First-principles data

| formula | case | method | remark | Eb = E_slab + E_atom − E_slab+atom [eV] |
|---|---|---|---|---|
| isolated Fe atom adsorbed on the basal plane of single-layer 1T-SnS2 | with any surface reaction taken into account | HSE06+D3(BJ)//r2SCAN+rVV10 | the same calculation in r2SCAN+rVV10 missed its lab check; it reacts with the surface, and a lower structure may well be missing | 2.87 |